LAK on r²SCAN geometries run on amorphous InGaZnO4 with a low mass density of 5.24 g cm⁻³, In atom (bonded to 5 O; 3.31 Å from the defect) at an O vacancy holding one H (charge +1; as H on metal; the missing O was bonded to 2 Ga and 1 Zn; nearest metals Ga at 1.9 Å, Zn at 2.7 Å, Ga at 3.1 Å, Zn at 3.2 Å and Ga at 3.3 Å) (remark: such values missed their lab check, which had only other elements; a learned potential made the glass) finished: ¹¹⁵In C_Q = 336 MHz